Simulation summary

the reaction SiCl2I2* → SiClI2* + Cl* on Si-terminated C49-TiSi2(021) (axes a < c < b) / harmonic transition-state theory on r2SCAN+rVV10//rev-vdW-DF2 (remark: the same calculation in rev-vdW-DF2 missed its lab check on barriers; the surface itself rearranges; an adsorbate has partly split; a lower path, on which other bonds change too, may exist) / log10(k_rev/s⁻¹) at 300 °C, per site at unit coverages: -6.0
AlH3* + ScI3* → AlH3I* + ScI2* step on the (111) surface of Al3Sc with mixed Al/Sc termination / harmonic transition-state theory on optB88-vdW//rev-vdW-DF2 (remark: the same calculation in rev-vdW-DF2 missed its lab check on barriers; a pose with a barely broken bond is lower; the barrier may be too low, as DFT didn't follow the whole path) / log10(k_rev/s⁻¹) at 300 °C, per site at unit coverages: 12.7
splitting of chemisorbed WOCl into adsorbed WCl and an oxygen adatom on Si-terminated WSi2(112) with the tetragonal structure / harmonic transition-state theory on rev-vdW-DF2 (remark: this method missed its lab check on barriers; the surface itself rearranges; a much lower path may exist) / log10(k_rev/s⁻¹) at 300 °C, per site at unit coverages: 2.2
elementary step Ta(CH2)(CH3)2Cl2* + * → Ta(CH3)2Cl2* + CH2* on Si-terminated TaSi2(10-12) / harmonic transition-state theory on RPBE//rev-vdW-DF2 (remark: the surface itself rearranges; the barrier may be far too high, as the path may not begin at the reactant's lowest pose) / log10(k_rev/s⁻¹) at 300 °C, per site at unit coverages: 0.9
bond scission of adsorbed SiH2Cl that gives SiH2* and Cl* on rhodium (211) / harmonic transition-state theory on r2SCAN+rVV10//rev-vdW-DF2 (remark: the same calculation in rev-vdW-DF2 missed its lab check on barriers; the slab's lower magnetic state isn't used) / log10(k_rev/s⁻¹) at 300 °C, per site at unit coverages: 5.6
the reaction Si3H8* → SiH3SiH2* + SiH3* on Ni/Si-terminated NiSi(111) / harmonic transition-state theory on RPBE//rev-vdW-DF2 / log10(k_rev/s⁻¹) at 300 °C, per site at unit coverages: -8.1 / log10 of the reactive uptake coefficient per gas-surface collision at T = 300 °C: -15.4
the reaction Hacac* → acac* + H* on Ir(111), Hacac: acetylacetone (enol), acac: acetylacetonate / harmonic transition-state theory on RPBE//rev-vdW-DF2 / log10(k_rev/s⁻¹) at 300 °C, per site at unit coverages: 7.2 / log10 of the reactive uptake coefficient per gas-surface collision at T = 300 °C: -12.7
splitting of chemisorbed SiICH3 into adsorbed SiCH3 and an iodine adatom on Si-terminated MoSi2(112) with the tetragonal structure / harmonic transition-state theory on RPBE//rev-vdW-DF2 (remark: the surface itself rearranges; the saddle is mainly another motion than the bond's breaking) / log10(k_rev/s⁻¹) at 300 °C, per site at unit coverages: 7.2